Calculated properties

GGA-PBE gives the neutral V_Ba defect in cubic double perovskite Ba2ZnWO6 (40 atoms/cell) (remark: doubtful: the moment doesn't fit the electron count, so bands are partly filled on this k-mesh) a net magnetic moment of the simulation cell (spin only) of 0.767 Bohr magnetons and a largest single-site spin moment (m_max) of 0.045 Bohr magnetons.
GGA-PBEsol gives the Ag_Cd defect in CdMgSSe [P3m1] (1 in every 9 substituted) (remark: doubtful) a net magnetic moment of the simulation cell (spin only) of 0.269 Bohr magnetons and a largest single-site spin moment (m_max) of 0.051 Bohr magnetons.
PBE0 predicts that V substituting for Cd (next to 3 Se and 1 Te) in Cd2SeTe [R3m] (1 in 14) has a net magnetic moment of the simulation cell (spin only) of 3 Bohr magnetons and a largest single-site spin moment (m_max) of 2.072 Bohr magnetons.
revPBE+D3(BJ) gives the neutral V_I defect in scheelite-type KO4I (24 atoms/cell) (remark: doubtful: the moment doesn't fit the electron count, so bands are partly filled on this k-mesh) a net magnetic moment of the simulation cell (spin only) of 3.232 Bohr magnetons and a largest single-site spin moment (m_max) of 0.865 Bohr magnetons.
GGA-PBEsol predicts that Ga substituting for Mg in perovskite KMgF3 [Pm-3m] (1 in 8) has a net magnetic moment of the simulation cell (spin only) of 0.999 Bohr magnetons.
GGA-PBEsol predicts that the neutral Ta_i defect in ilmenite-type LiTaO3 (40 atoms/cell) has a net magnetic moment of the simulation cell (spin only) of 1 Bohr magnetons and a largest single-site spin moment (m_max) of 0.146 Bohr magnetons.
LAK gives a neutral Pb-on-Te antisite (site 3 of 3) in Pb2SeTe [Pm] (24-atom cell) a net magnetic moment of the simulation cell (spin only) of 2 Bohr magnetons and a largest single-site spin moment (m_max) of 0.387 Bohr magnetons.
GGA-PBE predicts that the N_O defect (next to 1 W) in α-WO3 [P4/ncc] (N doping level: 8.33%) has a net magnetic moment of the simulation cell (spin only) of 1 Bohr magnetons and a largest single-site spin moment (m_max) of 0.530 Bohr magnetons.
LDA gives the neutral N_i defect in Ge3N4 [I-43d] (28 atoms/cell) a net magnetic moment of the simulation cell (spin only) of 1 Bohr magnetons and a largest single-site spin moment (m_max) of 0.452 Bohr magnetons.
GGA-PBEsol gives the In_Si defect (site 2 of 3) in ordered Ge1.5Si1.5N4 [Pm] (1 in every 6 substituted) (remark: doubtful) a net magnetic moment of the simulation cell (spin only) of 0.399 Bohr magnetons and a largest single-site spin moment (m_max) of 0.147 Bohr magnetons.
PBEsol+U gives Fe substituting for Ti in BaPbTi2O6 [Imm2] (12.5% Fe) a net magnetic moment of the simulation cell (spin only) of 4 Bohr magnetons and a largest single-site spin moment (m_max) of 3.498 Bohr magnetons.
RPBE gives the neutral V_Al defect in Y2ScAlN4 [P2/m] (32 atoms/cell) (remark: doubtful: the moment doesn't fit the electron count, so bands are partly filled on this k-mesh) a net magnetic moment of the simulation cell (spin only) of 2.285 Bohr magnetons and a largest single-site spin moment (m_max) of 0.371 Bohr magnetons.
GGA-PBEsol gives the Bi_Se defect (site 2 of 2) in ordered CdS0.6Se0.4 [Cm] (Bi doping level: 25%) (remark: doubtful) a net magnetic moment of the simulation cell (spin only) of 0.332 Bohr magnetons and a largest single-site spin moment (m_max) of 0.149 Bohr magnetons.
GGA-PBE gives the Sb_Si defect in α-cristobalite SiO2 [P4_32_12] (1 in every 8 substituted) a net magnetic moment of the simulation cell (spin only) of 1 Bohr magnetons and a largest single-site spin moment (m_max) of 0.466 Bohr magnetons.
GGA-PBE gives the neutral V_Ga defect (site 3 of 4) in Ga4AlPAs4 [P1] (30 atoms/cell) a net magnetic moment of the simulation cell (spin only) of 1 Bohr magnetons and a largest single-site spin moment (m_max) of 0.115 Bohr magnetons.
GGA-PBE gives the Sc_Sr defect (site 1 of 2) in ordered Ba0.25Sr0.75F2 [C2/m] (Sc doping level: 16.7%) a net magnetic moment of the simulation cell (spin only) of 0.926 Bohr magnetons and a largest single-site spin moment (m_max) of 0.541 Bohr magnetons.